Computed values

orthorhombic La2CoO4 in Cmce | r²SCAN | mass density: 6.90 g cm⁻³ | energy relative to the most stable decomposition products: 28 meV atom⁻¹ | cohesive energy of the solid: 6.37 eV atom⁻¹
Y3As2Te in Immm, No. 71 | r²SCAN | volume: 26.2 Å3/atom
NbPd7 in I4/mmm, No. 139 | linear response in r2SCAN | electron-phonon coupling constant λ: 0.14
Zr3AuO in Cmcm, No. 63 | r²SCAN | compression modulus: 160 GPa
Ni2RhS4 in Imma, No. 74 | r2SCAN+rVV10 | mass density: 5.39 g cm⁻³ | energy relative to the most stable decomposition products: 2 meV atom⁻¹ | cohesive energy of the solid: 4.55 eV atom⁻¹ | density of states at the Fermi level: 0.49 per eV per atom
CuIn3P2Te2 in P-4m2, No. 115 | r2SCAN+rVV10 | LTC in the direction of easiest heat flow at 300 K from the phonon Boltzmann equation at the r2SCAN level: 12.46 W/mK
HfGe in Pnma, No. 62 | r2SCAN+rVV10 | second-largest principal plasma energy ħω_p as a fraction of the largest: 0.98 | solar absorptance αs (flat surface): 45 % | light transmittance τv of a layer of thickness 10 nm under daylight illumination: 25 % | LSPR quality factor −ε′/ε″ (λ = 633 nm): 0.00 | 633 nm reflectivity: 51 % | difference in %R between polarizations (λ = 633 nm): 6 points
Ba2CaCoCr2F14 in C2/c | r2SCAN+U | compression modulus: 69 GPa
CaB2O4 in Pbcn | r2SCAN0 | ΔHf: -2.96 eV atom⁻¹ [experiment: formation enthalpy = -2030.9 kJ/mol (single crystal, 298 K)]
Ge2TeS in P2_1/m, No. 11 | r²SCAN | compression modulus: 22 GPa
Mg4FeRh5 in P4/mmm, No. 123 | r²SCAN | volume: 14.4 Å3/atom
ZrSnTe4 in Cmc2_1, No. 36 | r2SCAN+rVV10 | ΔHf: -0.64 eV atom⁻¹
Ba7Bi3O2 in I4/mmm, No. 139, (103) surface plane | r²SCAN | workfunction: 2.09 eV
Pd4Au3Ga in I4/mmm | r²SCAN | ΔHf: -0.29 eV atom⁻¹
ZnSc6S4 in Cmcm, No. 63, (130) surface plane | r²SCAN | workfunction: 3.15 eV
InSiO3 in P-31m | r²SCAN | mass density: 4.75 g cm⁻³ | energy relative to the most stable decomposition products: 74 meV atom⁻¹ | cohesive energy of the solid: 5.49 eV atom⁻¹
LiNi3O4 in C2/m, No. 12 | Boltzmann equation in r2SCAN+U (remark: without scattering by spins) | κL,max/κL,min at 300 K from the r²SCAN+U phonon BTE: 1.29 | lowest directional κL at 300 K (r2SCAN+U, phonon BTE): 9.32 W/mK | average lattice thermal conductivity at 300 K (r2SCAN+U): 10.76 W/mK
Ti4CuO2 in R-3m, No. 166, (0001) surface plane | r²SCAN | surface formation energy: 1.67 J m-2
hexagonal Mn3Sn | r²SCAN | shear modulus G: 48 GPa | Young's modulus E: 120 GPa
Mg3Ga3Al in Imm2, No. 44 | r²SCAN | ΔHf: -0.09 eV atom⁻¹
GaTa4Te4Se4 in F-43m, No. 216 | r2SCAN+rVV10 | photon-energy span of the optically clear window above the lowest-lying plasmon mode: 0.00 eV | width of the hyperbolic energy window: 0.00 eV | chroma √(a*² + b*²): 4 | lightness in CIE L*a*b* colour space: 63.9 | a* value: 4 | b* (yellowness/blueness): 0.0
CaRhCu in Imma, No. 74 | r²SCAN | shear modulus G: 43 GPa | Young's modulus E: 113 GPa
spinel ZnSc2O4 | HSEsol | calculated band gap Eg: 4.88 eV
BaZnS2 in Pnma, No. 62 | r2SCAN's bands fitted to HSE06's (with spin-orbit coupling) | bandgap of the input band structure (HSE06 with SOC): 2.78 eV